Q: What does r²SCAN give for BaSrCa2Au4In4 (space group C2/m)?
A: The density of states within about 0.4 eV of the Fermi level is 0.556 states/eV per atom and the energy of mixing from SrCaAu2In2 and BaCaAu2In2 in the P-3m1 structure is 3.057 meV/atom.

Q: What does r²SCAN give for Cu replacing Mg (Cu(Mg)) in Mg4Rh7As6 (space group Im-3m) (1 of 8 replaced)?
A: The density of states within about 0.4 eV of the Fermi level is 0.333 states/eV per atom.

Task: estimate the BEEF-vdW result for Rb2NbBr4I2 (space group I4/mmm) (remark: doubtful: a missing or small moment may come from starting with too little spin, or none).
Answer: density of states within about 0.4 eV of the Fermi level 0.789 states/eV per atom

Task: estimate the r²SCAN result for a neutral Mn-on-Ni antisite in MnFe4Co2Ni (space group I4/mmm) (32-atom cell).
Answer: density of states within about 0.4 eV of the Fermi level 0.619 states/eV per atom, spin polarisation near the Fermi level -42.86 %, net spin moment of the cell 77.38 μB and largest spin moment on one atom 3.067 μB

Task: estimate the HSE result for a neutral Zr-on-Hf antisite (Zr(Hf)) in HfZrCr4 (space group F-43m) (cell size N_atoms = 24).
Answer: density of states within about 0.4 eV of the Fermi level 0.515 states/eV per atom

Q: What does r2SCAN+D3(BJ) give for a neutral C vacancy in V4C2Si (space group Cmcm) (42-atom cell)?
A: The density of states within about 0.4 eV of the Fermi level is 0.584 states/eV per atom.

Q: What does GGA-PBEsol give for a neutral Sn interstitial (Sn(i)) in Sn3Ge2 (space group I-4m2) (cell size N_atoms = 30)?
A: The density of states within about 0.4 eV of the Fermi level is 0.179 states/eV per atom.

Q: What does r²SCAN give for Sr2Pd4ZnSi3 (space group P-4m2)?
A: The density of states within about 0.4 eV of the Fermi level is 0.475 states/eV per atom.

Q: What does r²SCAN give for Pt replacing Fe (Pt(Fe)) in Fe3Sn (space group P6_3/mmc) (1 of 18 replaced)?
A: The density of states within about 0.4 eV of the Fermi level is 0.511 states/eV per atom, the spin polarisation near the Fermi level is -29.49 %, the net spin moment of the cell is 44.21 μB and the largest spin moment on one atom is 2.726 μB.

Task: estimate the GGA-PBEsol result for PdPtNi2SiGe (space group P2_1/m).
Answer: density of states within about 0.4 eV of the Fermi level 0.237 states/eV per atom and energy of mixing from PdPtNi2Ge2 and PdPtNi2Si2 in the P21/m structure -0.696 meV/atom

Q: What does WC give for Zr4MoIn3 (space group P4/mmm)?
A: The density of states within about 0.4 eV of the Fermi level is 0.665 states/eV per atom.

Q: What does r²SCAN give for Cd replacing La (Cd(La)) in LTO lanthanum cuprate (1 of 8 replaced) (remark: doubtful: the average over energy may be far from the value at the Fermi level itself, and can even change the other way)?
A: The density of states within about 0.4 eV of the Fermi level is 0.152 states/eV per atom.